Calculated properties

HSE06 gives interstitial H near the interface of SiO2 on relaxed Si0.25Ge0.75(001) (0.6 Å into the Si0.25Ge0.75 from interface 2, 2 Si neighbours at charge +1, 1 Si at charge -1) (remark: one site in one model; a metastable level; its rebonding leaves an atom further out short of a bond; this method missed its lab check) a (+1/0) charge transition level above the VBM of Si0.25Ge0.75 of 0.55 eV, a trap depth below the Si0.25Ge0.75 conduction band edge, +1/0 transition of 0.28 eV, a (+1/0) charge transition level above the VBM of amorphous SiO2 of 4.93 eV and an EC − Et (+1/0, a-SiO2) of 2.54 eV.